Simulation summary

- YbPrSe3 (Cmcm): r2SCAN+rVV10 Yb spin moment magnitude (with SOC, without Pr 4f moments) 0.54 μB